First-principles data

compound  symmetry  system  functional  remark  result
tetragonal GaIrScTi  P4mm  -  HSE12  -  lowest optical phonon at the zone centre (negative if imaginary) 98.25 cm⁻¹
LiSnAs  R-3m  -  SevenNet-0 (machine-learned potential)  without LO-TO splitting  top optical phonon 293 cm⁻¹
monoclinic PbSiSnSr2  Pm  -2.4% biaxial strain in the (010) plane  HSE06  -  lowest optical phonon at the zone centre (negative if imaginary) 49.53 cm⁻¹
LiIn2AlCl6  Fm-3m  -  r²SCAN  -  theoretical band gap 3.69 eV
AuPdSn  F-43m  -  PET-OMAD-S (machine-learned potential)  doubtful: the cell is unstable against strain in DFT  elastic constant C11 94.00 GPa; elastic constant C12 122.6 GPa; elastic constant C44 -28.59 GPa
SnSiGe2  C2/m  -  HSE06  -  theoretical smallest direct gap 0.601 eV
triclinic AlCa2CoO5  P1  -  v2-sregTM  not the ground state  net moment 0.33 μB per atom
NaLiNb2O4  P-3m1  1 + 1 superlattice  MGGAC  doubtful  mean electron mass 1.51 electron masses
CIN  R3m  at 3 GPa  rVV10  -  lowest optical phonon at the zone centre (negative if imaginary) 169.1 cm⁻¹
orthorhombic AgF3Na2  Immm  -  r²SCAN  -  mean electron mass 0.56 electron masses
Y6Pd2Li3Ag  I4mm  -  LDA  doubtful: it includes the strain energy of another functional's geometry  energy of formation -0.28 eV per atom
monoclinic Ag2GeMgSSe3  Cm  -  HLE17  -  mean electron mass 0.22 electron masses